Crystal & System & Method & Remark & Mean ICOHP per Cl-Al bond, added Cl with 1 Al neighbors [eV] & ICOBI-derived mean bond order of Cl–Al bonds formed by added Cl having 1 Al in the first coordination shell \\
\hline
AlN(10-10), with one OH on each top Al and one H on each top N, after adsorbing 6.5 HCl per nm² & 0.93 nm² cell & r2SCAN+rVV10 & a rebuilt layer, which a real surface needn't reach; from a provisional projection; the starting surface has a lower form & -6.50 & 0.76 \\